DFT results

pyrite-type PtBi2, dilute limit of Mg doping | r²SCAN+rVV10 (remark: it replaces Bi) | enthalpy of solution at saturation 1.25 eV | change in volume on solute incorporation -4.6 Å³ per solute atom